r2SCAN predicts that KBiO2 (space group C2/c, monoclinic) has an EFG V_zz (K) of -2.38 ×10²¹ V/m², an asymmetry parameter of the electric field gradient at K of 0.47, a magnitude of e²qQ/h at the K site of 3.47 MHz, a highest-frequency K NQR line of 1.79 MHz, an EFG V_zz (Bi) of -63.6 ×10²¹ V/m² and an asymmetry parameter of the electric field gradient at Bi of 0.86.

r2SCAN+rVV10 gives Y3In3USe8 (space group R-3m, rhombohedral) an EFG V_zz (Y) of 1.25 ×10²¹ V/m², an asymmetry parameter of the electric field gradient at Y of 0.02, an EFG V_zz (In) of -2.14 ×10²¹ V/m², an asymmetry parameter of the electric field gradient at In of 0.11, a magnitude of e²qQ/h at the In site of 40.0 MHz and a highest-frequency In NQR line of 6.66 MHz.

r2SCAN predicts that Cs2CeF6 (space group P-3m1) has an EFG V_zz (F) of 2.14 ×10²¹ V/m² and an asymmetry parameter of the electric field gradient at F of 0.20.

r2SCAN predicts that Sr2MgWO6 (space group P2_1/c, monoclinic) has an EFG V_zz (Sr) of -2.55 ×10²¹ V/m², an asymmetry parameter of the electric field gradient at Sr of 0.10, a magnitude of e²qQ/h at the Sr site of 18.8 MHz, a highest-frequency Sr NQR line of 3.13 MHz, an EFG V_zz (Mg) of 0.092 ×10²¹ V/m² and an asymmetry parameter of the electric field gradient at Mg of 0.63.

r2SCAN+rVV10 predicts that InRhCl6 (space group C2, monoclinic) has an EFG V_zz (In) of 3.28 ×10²¹ V/m², an asymmetry parameter of the electric field gradient at In of 0.23, a magnitude of e²qQ/h at the In site of 61.3 MHz, a highest-frequency In NQR line of 10.2 MHz, an EFG V_zz (Rh) of -0.53 ×10²¹ V/m² and an asymmetry parameter of the electric field gradient at Rh of 0.51.

r2SCAN gives LaCu2Si2 (space group I4/mmm) an EFG V_zz (La) of 2.59 ×10²¹ V/m², an asymmetry parameter of the electric field gradient at La of 0.00, a magnitude of e²qQ/h at the La site of 12.9 MHz, a highest-frequency La NQR line of 2.77 MHz, an EFG V_zz (Cu) of -1.47 ×10²¹ V/m² and an asymmetry parameter of the electric field gradient at Cu of 0.00.

r2SCAN predicts that La2RuAuN (space group P4/mmm) has an EFG V_zz (La) of -18.7 ×10²¹ V/m², an asymmetry parameter of the electric field gradient at La of 0.48, a magnitude of e²qQ/h at the La site of 92.9 MHz, a highest-frequency La NQR line of 19.4 MHz, an EFG V_zz (Ru) of -21.3 ×10²¹ V/m² and an asymmetry parameter of the electric field gradient at Ru of 0.00.

r2SCAN predicts that CrNi9Zn2 (space group P4/mmm, tetragonal) has an EFG V_zz (Cr) of 0.54 ×10²¹ V/m², an asymmetry parameter of the electric field gradient at Cr of 0.00, a magnitude of e²qQ/h at the Cr site of 1.96 MHz, a highest-frequency Cr NQR line of 0.979 MHz, an EFG V_zz (Zn) of 0.16 ×10²¹ V/m² and an asymmetry parameter of the electric field gradient at Zn of 0.00.

r2SCAN predicts that Ba2Pd2Ag (space group Immm, orthorhombic) has an EFG V_zz (Ba) of 7.98 ×10²¹ V/m², an asymmetry parameter of the electric field gradient at Ba of 0.55, a magnitude of e²qQ/h at the Ba site of 45.6 MHz, a highest-frequency Ba NQR line of 23.9 MHz, an EFG V_zz (Pd) of 13.1 ×10²¹ V/m² and an asymmetry parameter of the electric field gradient at Pd of 0.62.

r2SCAN predicts that CaZrAu2Ga2 (space group P-6m2, hexagonal) has an EFG V_zz (Ca) of -1.93 ×10²¹ V/m², an asymmetry parameter of the electric field gradient at Ca of 0.00, a magnitude of e²qQ/h at the Ca site of 1.90 MHz, a highest-frequency Ca NQR line of 0.408 MHz, an EFG V_zz (Zr) of 2.10 ×10²¹ V/m² and an asymmetry parameter of the electric field gradient at Zr of 0.00.

r2SCAN gives KTl(BH4)2 (space group R-3m, rhombohedral) an EFG V_zz (B) of -0.033 ×10²¹ V/m², an asymmetry parameter of the electric field gradient at B of 0.00, a magnitude of e²qQ/h at the B site of 0.032 MHz and a highest-frequency B NQR line of 0.016 MHz.

r2SCAN gives Na4CeSc3Se8 (space group R-3m) an EFG V_zz (Sc) of 0.54 ×10²¹ V/m², an asymmetry parameter of the electric field gradient at Sc of 0.97, a magnitude of e²qQ/h at the Sc site of 2.90 MHz and a highest-frequency Sc NQR line of 0.558 MHz.

r2SCAN gives Mg2Co5ZnB2 (space group P4/mbm, tetragonal) an EFG V_zz (Mg) of -0.50 ×10²¹ V/m², an asymmetry parameter of the electric field gradient at Mg of 0.37, a magnitude of e²qQ/h at the Mg site of 2.39 MHz, a highest-frequency Mg NQR line of 0.698 MHz, an EFG V_zz (Zn) of 0.89 ×10²¹ V/m² and an asymmetry parameter of the electric field gradient at Zn of 0.23.

r2SCAN predicts that Hf4GaP (space group I422, tetragonal) has an EFG V_zz (Hf) of -11.4 ×10²¹ V/m², an asymmetry parameter of the electric field gradient at Hf of 0.89, a magnitude of e²qQ/h at the Hf site of 929 MHz, a highest-frequency Hf NQR line of 182 MHz, an EFG V_zz (Ga) of 14.2 ×10²¹ V/m² and an asymmetry parameter of the electric field gradient at Ga of 0.00.

r2SCAN gives Ca3Y2Si3O12 (space group Ia-3d, cubic) an EFG V_zz (Si) of -1.94 ×10²¹ V/m², an asymmetry parameter of the electric field gradient at Si of 0.00, an EFG V_zz (O) of 5.84 ×10²¹ V/m², an asymmetry parameter of the electric field gradient at O of 0.26, a magnitude of e²qQ/h at the O site of 3.61 MHz and a highest-frequency O NQR line of 1.07 MHz.

r2SCAN+rVV10 gives BaGa2I6 (space group R3, rhombohedral) an EFG V_zz (Ba) of -3.65 ×10²¹ V/m², an asymmetry parameter of the electric field gradient at Ba of 0.00, a magnitude of e²qQ/h at the Ba site of 20.9 MHz and a highest-frequency Ba NQR line of 10.4 MHz.

r2SCAN gives Cu2AuSiS4 (space group I-42m, tetragonal) an EFG V_zz (S) of 7.96 ×10²¹ V/m², an asymmetry parameter of the electric field gradient at S of 0.65, a magnitude of e²qQ/h at the S site of 13.4 MHz and a highest-frequency S NQR line of 7.12 MHz.

r2SCAN+rVV10 gives RbLuMnS3 (space group Cmcm, orthorhombic) an EFG V_zz (Rb) of 2.88 ×10²¹ V/m², an asymmetry parameter of the electric field gradient at Rb of 0.17, a magnitude of e²qQ/h at the Rb site of 9.31 MHz, a highest-frequency Rb NQR line of 4.68 MHz, an EFG V_zz (Lu) of 9.70 ×10²¹ V/m² and an asymmetry parameter of the electric field gradient at Lu of 0.50.

r2SCAN gives CuTe (space group C2/m, monoclinic) an EFG V_zz (Cu) of 1.48 ×10²¹ V/m², an asymmetry parameter of the electric field gradient at Cu of 0.53, a magnitude of e²qQ/h at the Cu site of 7.89 MHz, a highest-frequency Cu NQR line of 4.13 MHz, an EFG V_zz (Te) of 31.5 ×10²¹ V/m² and an asymmetry parameter of the electric field gradient at Te of 0.40.

r2SCAN predicts that Pd5AgGa3 (space group P6_3/mcm, hexagonal) has an EFG V_zz (Ag) of -3.91 ×10²¹ V/m², an asymmetry parameter of the electric field gradient at Ag of 0.00, an EFG V_zz (Ga) of 7.13 ×10²¹ V/m², an asymmetry parameter of the electric field gradient at Ga of 0.22, a magnitude of e²qQ/h at the Ga site of 29.5 MHz and a highest-frequency Ga NQR line of 14.9 MHz.

r2SCAN predicts that DyCrB4 (space group Pbam, orthorhombic) has an EFG V_zz (Cr) of 2.38 ×10²¹ V/m², an asymmetry parameter of the electric field gradient at Cr of 0.58, a magnitude of e²qQ/h at the Cr site of 8.62 MHz and a highest-frequency Cr NQR line of 4.54 MHz.

r2SCAN+rVV10 gives La4SiTe2S (space group P2/m, monoclinic) an EFG V_zz (Si) of 0.34 ×10²¹ V/m², an asymmetry parameter of the electric field gradient at Si of 0.58, an EFG V_zz (S) of -0.84 ×10²¹ V/m², an asymmetry parameter of the electric field gradient at S of 0.17, a magnitude of e²qQ/h at the S site of 1.40 MHz and a highest-frequency S NQR line of 0.704 MHz.

r2SCAN predicts that K2MgZrMo4O16 (space group C2/m) has an EFG V_zz (K) of -2.54 ×10²¹ V/m², an asymmetry parameter of the electric field gradient at K of 0.06, a magnitude of e²qQ/h at the K site of 3.70 MHz, a highest-frequency K NQR line of 1.85 MHz, an EFG V_zz (Mg) of 0.64 ×10²¹ V/m² and an asymmetry parameter of the electric field gradient at Mg of 0.04.

r2SCAN gives Ti3NbS6 (space group R-3, rhombohedral) an EFG V_zz (Nb) of -6.25 ×10²¹ V/m², an asymmetry parameter of the electric field gradient at Nb of 0.00, a magnitude of e²qQ/h at the Nb site of 48.3 MHz, a highest-frequency Nb NQR line of 8.06 MHz, an EFG V_zz (S) of -1.40 ×10²¹ V/m² and an asymmetry parameter of the electric field gradient at S of 0.79.